We ran DFT-r2SCAN on CoPt9Cu2 (space group P4/mmm) and found that its bulk modulus B0 is 245 GPa. We ran DFT-r2SCAN on Mn6NiPdN2 (space group P4/mmm) and found that its bulk modulus B0 is 137 GPa.